{"compound": "CuPt-ordered GaInSb2", "system": "P = 2 GPa", "method": "PET-OMAD-S+D3(BJ) (machine-learned potential)", "cell volume per atom [Å^3/atom]": 29}